Calculated properties

With r²SCAN+rVV10, we obtain for yttrium replacing indium in cubic In3AlAs4 [No. 215] (ordered alloy) a nearest-neighbour Y–As distance, charge state 0 of 2.75 Å and a displacement of Y from the lattice site in charge state 0 of 0.03 Å.

Calculations on yttrium replacing boron in cubic boron arsenide [No. 216] with DD-RSH-CAM (remark: this charge state isn't settled) yield a nearest-neighbour Y–As distance, charge state +2 of 2.49 Å, a displacement of Y from the lattice site in charge state +2 of 0.94 Å, a nearest-neighbour Y–As distance, charge state +1 of 2.52 Å, a displacement of Y from the lattice site in charge state +1 of 0.91 Å, a nearest-neighbour Y–As distance, charge state 0 of 2.45 Å and a displacement of Y from the lattice site in charge state 0 of 1.07 Å.